Simulation summary

We ran DFT (r2SCAN) on orthorhombic Bi1 Ca1 K1 O5 Sr1 in Imm2, #44 (remark: doubtful: the cell and its end members may not have kept one structure) and found that its E_mix (ref. KSr₂BiO₅ and KCa₂BiO₅, both Immm) is 8.924 meV per atom.